Simulation summary

hexagonal nickel nitride, Mn-on-Ni substitution, 1 of 18 replaced
functional: DFT-PBEsol
density of states within about 0.4 eV of the Fermi energy: 0.713 states/eV per atom
spin polarization around the Fermi energy: -3.25 %
net spin magnetic moment per cell: 2.797 μB
maximum local spin moment: 2.181 μB

Ba2CaTaO6 in C2/m, neutral Ba vacancy defect, 30-site supercell
functional: DFT-PBEsol
density of states within about 0.4 eV of the Fermi energy: 0.945 states/eV per atom

HfTeSe4 in C2/m
functional: HSE06+D3
calculated direct band gap: 1.088 eV
directionally averaged hole effective mass (harmonic mean): 0.216 m_0

Ir5InAl4 in P4/mmm
functional: DFT-r2SCAN
lattice parameter a: 2.982 Å
cell length c: 15.86 Å